## (10-10) Cu2CaSi surface (R-3m), 7.1 Å thick
r²SCAN+rVV10 results
electronic density of states near the Fermi level (within about 0.2 eV): 0.264 states/eV per atom

## Al4Cu2CoPt (I4/mmm)
MS-PBEl results
remark: doubtful: it includes the strain energy of another functional's geometry
formation energy: -0.54 eV/atom

## AgNiCo2 (I4/mmm), Pb_Ag, substitution level 1/9
DFT (PBEsol) results
substitution energy: 0.17 eV

## (1 0 0) Ni4GdAs2 surface (P42/mnm), 3.6 Å thick
HSE06 hybrid DFT results
electronic density of states near the Fermi level (within about 0.2 eV): 0.171 states/eV per atom
DOS spin polarization near E_F: 93.79 %
maximum spin magnetic moment on a single atom: 7.141 μB

## (10-10) Al6Zn3La2 surface (P-62m), 20.1 Å thick
DFT (PBEsol) results
γ_surf: 1.39 J/m²

## Fe9AlGa2 (P-3m1)
HSE03 results
calculated band gap: 0.00 eV

## LaMgNO (Pca21), Bi_Mg, substitution level 1/8
AM05 results
remark: doubtful: it includes the strain energy of another functional's geometry
substitution energy: 5.00 eV

## (0 1 0) Zr2Hf4CN5 surface (C2/m), 14.5 Å thick
r²SCAN+SOC results
electronic density of states near the Fermi level (within about 0.2 eV): 0.350 states/eV per atom

## Al5GaAs3Sb3 (P3m1), Ge_As (next to 1 Al and 3 Ga), substitution level 1/12
SG4 results
substitution energy: 0.95 eV

## ordered Li3AcAs0.5P1.5 (Cm)
HSE06 hybrid DFT results
mean P–neighbor distance (4 nearest neighbors): 2.586 Å
mean As–neighbor distance (4 nearest neighbors): 2.616 Å

## (10-10) Bi2PdCa6 surface (P-62m), 21.7 Å thick
r²SCAN+SOC results
remark: doubtful: it includes the strain energy of another functional's geometry
γ_surf: 0.52 J/m²

## PdTa2S6 (C2/m), N_S (site 2 of 3), substitution level 1/18
rev-vdW-DF2 results
remark: doubtful: it includes the strain energy of another functional's geometry
substitution energy: 1.84 eV